An In atom (bonded to 5 O; to 6 O without the defect; 2.45 Å from the defect) at an O vacancy (charge 0; the missing O was bonded to 2 In and 1 Ga; nearest metals Ga at 1.5 Å, In at 1.8 Å, In at 2.5 Å, Ga at 3.4 Å and Zn at 3.5 Å) in amorphous 3:1:2 indium-gallium-zinc oxide was studied in LAK on r2SCAN geometries (remark: such values missed their lab check, which had only other elements; a learned potential made the glass), where its ¹¹⁵In quadrupole coupling C_Q (eQV_zz/h) equals -220 MHz.